| crystal | symmetry | case | theory | surface energy [J/m²] |
|---|---|---|---|---|
| HfTiNbSi6 | Imm2 | (110) surface, 6.9 Å film | PET-OMat-S (machine-learned potential) | 1.33 |
| TiPd4 | I4/m | (110) surface, 13.1 Å film | PET-MAD-S 1.6 (machine-learned potential) | 1.90 |